First-principles data

Calculations on La<sub>2</sub>Cu<sub>2</sub>Si<sub>3</sub> [Cmcm] with r2SCAN meta-GGA yield a real part of the dielectric function at 633 nm of 7.4 and an imaginary part of the dielectric function at 633 nm of 24.